μ-Co7Mo6 by r2SCAN → volumetric mass density 9.84 g/cm3, energy relative to competing phases 83 meV/atom, cohesive energy (E_coh) 5.06 eV per atom, density of states at the Fermi energy 0.85 per eV per atom
FeGa3 (space group P42/mnm) by r2SCAN → volumetric mass density 7.08 g/cm3, energy relative to competing phases -19 meV/atom, cohesive energy (E_coh) 3.40 eV per atom
NiNb3 (space group Pm-3n) by r2SCAN → volumetric mass density 8.60 g/cm3, energy relative to competing phases 59 meV/atom, cohesive energy (E_coh) 6.05 eV per atom, density of states at the Fermi energy 0.95 per eV per atom
Sr2Sb2O2Se3 (space group C2/m) by r2SCAN → volumetric mass density 5.30 g/cm3, energy relative to competing phases -18 meV/atom, cohesive energy (E_coh) 4.11 eV per atom
Ni6MgO7 (space group R-3) by r2SCAN+rVV10 → volumetric mass density 6.46 g/cm3, energy relative to competing phases 7 meV/atom, cohesive energy (E_coh) 5.13 eV per atom
Mo3KSe3 (space group P6_3/m) by r2SCAN → volumetric mass density 5.70 g/cm3, energy relative to competing phases -113 meV/atom, cohesive energy (E_coh) 4.46 eV per atom
WBe2ZnN4 (space group P-42m) by r2SCAN → volumetric mass density 6.76 g/cm3, energy relative to competing phases 67 meV/atom, cohesive energy (E_coh) 5.25 eV per atom
Co2Cs3O5Br (space group P3m1) by r2SCAN+U → volumetric mass density 4.38 g/cm3, energy relative to competing phases 93 meV/atom
PbHg2Se2Cl2 (space group I212121) by PBE → volumetric mass density 5.68 g/cm3, energy relative to competing phases 23 meV/atom, cohesive energy (E_coh) 2.24 eV per atom
PtSrP (space group P-6m2) by r2SCAN → volumetric mass density 7.90 g/cm3, energy relative to competing phases 13 meV/atom, cohesive energy (E_coh) 4.86 eV per atom, density of states at the Fermi energy 0.38 per eV per atom
NbCuS2 (space group P6_3mc) by r2SCAN → volumetric mass density 5.56 g/cm3, cohesive energy (E_coh) 4.95 eV per atom
ScMn2RbS4 (space group Cmme) by r2SCAN+rVV10 → volumetric mass density 2.76 g/cm3, energy relative to competing phases 267 meV/atom, cohesive energy (E_coh) 4.35 eV per atom
RhRuAs (space group P4/nmm) by r2SCAN → volumetric mass density 10.01 g/cm3, energy relative to competing phases 149 meV/atom, cohesive energy (E_coh) 5.10 eV per atom, density of states at the Fermi energy 0.88 per eV per atom
CsMnIO6 (space group P312) by r2SCAN → volumetric mass density 4.52 g/cm3, energy relative to competing phases -1 meV/atom, cohesive energy (E_coh) 3.71 eV per atom
TiCa2O2S2 (space group I4/mmm) by r2SCAN → volumetric mass density 3.32 g/cm3, energy relative to competing phases 59 meV/atom, cohesive energy (E_coh) 5.69 eV per atom
Mn4Pd5Sn4 (space group P-4m2) by r2SCAN → volumetric mass density 8.35 g/cm3, energy relative to competing phases 1 meV/atom, cohesive energy (E_coh) 3.99 eV per atom, density of states at the Fermi energy 0.46 per eV per atom
Li3Ca2Ni3N3 (space group P-62m) by r2SCAN → volumetric mass density 3.31 g/cm3, energy relative to competing phases 47 meV/atom, cohesive energy (E_coh) 3.91 eV per atom, density of states at the Fermi energy 0.33 per eV per atom
FeMn3GeAs (space group Pmm2) by r2SCAN → volumetric mass density 6.88 g/cm3, cohesive energy (E_coh) 3.78 eV per atom, density of states at the Fermi energy 0.44 per eV per atom
bismuth manganite (space group P2_1/c) by r2SCAN+U → volumetric mass density 8.44 g/cm3, energy relative to competing phases 35 meV/atom; vs experimental value: BiMnO3 (perovskite): density = 8.43 g/cm³ (from unit-cell volume)
LiMn2AsO6 (space group R3) by r2SCAN+U → volumetric mass density 4.76 g/cm3, energy relative to competing phases 20 meV/atom
AuBiOI2 (space group Cmme) by r2SCAN+rVV10 → volumetric mass density 8.27 g/cm3, energy relative to competing phases 15 meV/atom, cohesive energy (E_coh) 3.08 eV per atom
V4C2N (space group C2/m), spin polarization neglected by r2SCAN → volumetric mass density 5.84 g/cm3, cohesive energy (E_coh) 6.35 eV per atom, density of states at the Fermi energy 0.517 per eV per atom
ordered K0.5Na0.5NbO3 (space group Imm2) by r2SCAN → volumetric mass density 4.48 g/cm3, energy relative to competing phases 14 meV/atom, cohesive energy (E_coh) 5.93 eV per atom; vs experimental value: K0.5Na0.5NbO3 (alloy, Amm2): density = 4.46 g/cm³ (ceramic, hot pressed, 98.9% dense)
sodium germanate (space group Cmc2_1) by r2SCAN → volumetric mass density 3.36 g/cm3, energy relative to competing phases -60 meV/atom, cohesive energy (E_coh) 4.37 eV per atom; vs experimental value: density = 3.31 g/cm³ (295 K)
MnCoLu2O6 (space group P2_1/c) by r2SCAN+U → volumetric mass density 8.72 g/cm3, energy relative to competing phases -15 meV/atom
CuMn2O4 (space group C2/c) by r2SCAN → volumetric mass density 5.49 g/cm3, energy relative to competing phases 9 meV/atom; vs experimental value: CuMn2O4 (Fd-3m): density = 5270 kg/m³
Ca3BN3 (space group P4/mmm) by PBE → volumetric mass density 2.77 g/cm3, energy relative to competing phases -46 meV/atom, cohesive energy (E_coh) 5.04 eV per atom
MnNiF4 (space group I4_1md) by r2SCAN+U → volumetric mass density 4.32 g/cm3, energy relative to competing phases 7 meV/atom
Co5SrP3 (space group Cmcm) by r2SCAN → volumetric mass density 6.70 g/cm3, energy relative to competing phases 26 meV/atom, cohesive energy (E_coh) 4.55 eV per atom
TlHgCa3 (space group I4mm) by r2SCAN → volumetric mass density 5.71 g/cm3, energy relative to competing phases 30 meV/atom, cohesive energy (E_coh) 2.24 eV per atom, density of states at the Fermi energy 0.55 per eV per atom
ordered BaZr0.5Ti0.5S3 (space group P3m1) by r2SCAN+rVV10 → volumetric mass density 4.17 g/cm3, energy relative to competing phases 48 meV/atom, cohesive energy (E_coh) 5.40 eV per atom
lithium iron silicate (space group Pc) by r2SCAN+U → volumetric mass density 3.22 g/cm3, energy relative to competing phases 8 meV/atom